Calculated properties

In2GaAlO6 in R3 by DFT-PBEsol -> electron effective mass 0.23 m_e
ScBiFe2O6 in R3, spins ferromagnetic by DFT (LDA) (remark: doubtful) -> spin polarisation near the Fermi level -88.64 %
ordered LiFeP0.5As0.5 in P4mm, alternating spin-up and spin-down (100) planes by DFT-PBE -> volume 14 Å³/atom
LiBS2 in R3m by GW (G0W0@PBE) -> calculated band gap 2.2 eV
Al2Ga3N3As2 in R3m by PET-OMAD-S (machine-learned potential) (remark: doubtful: it includes the strain energy of another functional's geometry) -> formation energy -0.2 eV/atom
Ba3GeS4 in Pm-3m by MACE-MPA-0 (machine-learned potential) -> bulk modulus 46 GPa
ordered Ge0.5Si0.5O2 in C2 by DFT-r2SCAN -> calculated smallest direct gap 4.744 eV
Cu2ZnSnS4 in I-4, uniaxial [001] strain of +1.5% by PET-OMat-S (machine-learned potential) -> energy relative to the unstrained cell 0.679 meV/atom, uniaxial stress, positive in tension 0.729 GPa
PbZnS2 in P3m1, in the HgZnS2 lattice by DFT-PBE (remark: without LO-TO splitting) -> highest zone-center phonon 367 cm-1
Sc2Zr2O7 in Fd-3m by SevenNet-0 (machine-learned potential) -> bulk modulus 175 GPa
Ga3AsP2O12 in C2, ε_biax = +1.6% in the (001) plane by DFT-r2SCAN -> energy relative to the unstrained cell 0.883 meV/atom, mean in-plane stress, positive in tension 1.056 GPa
MoSeTe in P-6m2 by r²SCAN+rVV10 (remark: without LO-TO splitting) -> highest zone-center phonon 341 cm-1